Calculated properties

| compound | space group | system | method | remark | result | lab value |
|---|---|---|---|---|---|---|
| hexagonal Ti3Co3SiGe2 | P-6 | - | PBE | - | cell volume per atom 14 Å³/atom | - |
| orthorhombic PtPdCo2 | Pmmm | - | RPBE | - | density of states within about 0.2 eV of the Fermi energy 1.185 states/eV per atom; spin polarization near the Fermi level -70.77 %; largest on-site spin moment 1.936 μ_B | - |
| tetragonal TaSTe | I-4m2 | - | PBEsol | - | cell volume per atom 24 Å³/atom | - |
| orthorhombic PtNiGeSi | Pmm2 | (110) surface, 9.5 Å thick film | PET-OMat-S (machine-learned potential) | - | surface energy γ 0.5 J m⁻² | - |
| orthorhombic ordered InCl0.5Br0.5 | Amm2 | two-dimensional (2D) nanosheet, 2 ML | vdW-DF-cx | - | CBM effective mass 0.27 m0 | - |
| trigonal W2Mo2SSe7 | P3m1 | neutral vacancy on the molybdenum sublattice (V_Mo) (site 2 of 2), 36-atom simulation cell, with respect to the elemental phases | PBE+D3(BJ) | - | formation enthalpy 5.4 eV | - |
| Fe2Co5 | C2/m | - | PET-OMat-S (machine-learned potential) | - | wavenumber of the lowest-lying optical phonon at the Brillouin zone centre (negative if imaginary) 116.3 cm-1 | - |
| orthorhombic CdBi2O6 | Pmn21 | - | AM05 | - | calculated electronic band gap 0.1 eV | - |
| rhombohedral alumina | R3m | - | GW (G0W0 from PBEsol) | - | calculated electronic band gap 6.6 eV | Al2O3 (α, R-3c): band gap 8.8 eV (300 K) |
| monoclinic In2Al5P6As | Cm | neutral vacancy on the aluminum sublattice (V_Al) (site 5 of 5), cell size N_atoms = 42 | PBEsol | doubtful: the moment doesn't fit the electron count, so bands are partly filled on this k-mesh | cell spin magnetic moment 0.875 μ_B; largest on-site spin moment 0.037 μ_B | - |
| cubic CaMgGe | F-43m | (110) surface, 14.4 Å thick film | PET-OMat-S (machine-learned potential) | - | surface energy γ 0.7 J m⁻² | - |
| orthorhombic scandium niobate | Pmn21 | (100) surface, 10.2 Å thick film | PBEsol | - | ionisation energy 6.9 eV | - |
| orthorhombic In3P2As | Imm2 | - | LDA | without LO-TO splitting | highest optical phonon frequency at Γ 329 cm-1 | - |
| monoclinic InGa2Al3N6 | Cm | neutral antisite indium on the gallium sublattice (In_Ga) (site 2 of 2), 36-atom simulation cell, with respect to the elemental phases | LAK | doubtful: it includes the strain energy of another functional's geometry | formation enthalpy 1.2 eV | - |
| hexagonal Ti4ZnSnN2 | P-6m2 | neutral native titanium interstitial (Ti_i), cell size N_atoms = 32 | rev-vdW-DF2 | - | density of states within about 0.4 eV of the Fermi energy 0.587 states/eV per atom | - |
| orthorhombic PtPdSi | Amm2 | - | PBEsol | - | unit-cell parameter a 3.509 Å; b-axis lattice constant 11.19 Å; c lattice constant 6.462 Å | - |